DFT results

Within r2SCAN, SmCoGa2 (Cmmm) is found to have a 5d-projected electron count per Sm site in the occupied bands of 2.1, a normalized first moment of the occupied Sm 5d projected density of states about EF of -2.16 eV, a 3d-projected electron count per Co site in the occupied bands of 7.9, a normalized first moment of the occupied Co 3d projected density of states about EF of -1.85 eV, a 4s-projected electron count per Ga site in the occupied bands of 1.1 and a normalized first moment of the occupied Ga 4s projected density of states about EF of -6.57 eV.

CoPaUS4 (P-1) was studied in r2SCAN, where its 3d-projected electron count per Co site in the occupied bands equals 7.7, its cobalt 3d band centre (filled states only, valence band top at zero) equals -2.40 eV, its 6d-projected electron count per Pa site in the occupied bands equals 2.6, its 5f-projected electron count per Pa site in the occupied bands equals 1.8, its protactinium 5f band centre (filled states only, valence band top at zero) equals -1.65 eV and its 6d-projected electron count per U site in the occupied bands equals 2.2.

IrVI6 (P-31m, no. 162) was studied in r2SCAN+U+rVV10, where its 5d-projected electron count per Ir site in the occupied bands equals 7.8, its iridium 5d band centre (filled states only, valence band top at zero) equals -2.50 eV, its 3d-projected electron count per V site in the occupied bands equals 3.6, its vanadium 3d band centre (filled states only, valence band top at zero) equals -1.90 eV, its 5p-projected electron count per I site in the occupied bands equals 5.2 and its iodine 5p band centre (filled states only, valence band top at zero) equals -2.30 eV.

Rb3AgHg2Cl8 (P-3m1, no. 164) was studied in r2SCAN+rVV10, where its 4p-projected electron count per Rb site in the occupied bands equals 6.0, its rubidium 4p band centre (filled states only, valence band top at zero) equals -9.89 eV, its 4d-projected electron count per Ag site in the occupied bands equals 9.9, its silver 4d band centre (filled states only, valence band top at zero) equals -2.03 eV, its 5d-projected electron count per Hg site in the occupied bands equals 10 and its mercury 5d band centre (filled states only, valence band top at zero) equals -6.09 eV.

ZrAg5 (C2/m, no. 12) was studied in r2SCAN, where its 4d-projected electron count per Zr site in the occupied bands equals 3.2, its normalized first moment of the occupied Zr 4d projected density of states about EF equals -1.91 eV, its 4d-projected electron count per Ag site in the occupied bands equals 9.8 and its normalized first moment of the occupied Ag 4d projected density of states about EF equals -4.99 eV.

Ta4CoAs (I422, no. 97) was studied in r2SCAN, where its 4p-projected electron count per As site in the occupied bands equals 3.6 and its normalized first moment of the occupied As 4p projected density of states about EF equals -5.58 eV.

La2LuSi2 (P4/mbm, no. 127) was studied in r2SCAN, where its 4f-projected electron count per Lu site in the occupied bands equals 14, its normalized first moment of the occupied Lu 4f projected density of states about EF equals -5.55 eV, its 3p-projected electron count per Si site in the occupied bands equals 3.0 and its normalized first moment of the occupied Si 3p projected density of states about EF equals -2.24 eV.

Ba4InNb3O12 (Im-3m, no. 229) was studied in r2SCAN, where its 4d-projected electron count per Nb site in the occupied bands equals 2.8, its normalized first moment of the occupied Nb 4d projected density of states about EF equals -5.64 eV, its 2p-projected electron count per O site in the occupied bands equals 5.0 and its normalized first moment of the occupied O 2p projected density of states about EF equals -5.23 eV.